Calculated properties

Crystal, Symmetry, Method, ΔH_f [eV/atom]
NaAlSe2, I4/mcm, GGA-PBE, -1.0